Calculated properties

a mean-field microkinetic model on RPBE//rev-vdW-DF2 (worse than guessing on published processes) predicts that thermal-mode ALD Mo on Mo(110) (precursor: MoBr4, co-reactant: B2H6) (doses: 10 Pa for 2 s then 100 Pa for 10 s, with 5 s purges) (remark: this model missed its lab check; self-limited growth, with solid B favoured) has a net Mo GPC at 300 °C of 1.9 atoms/nm².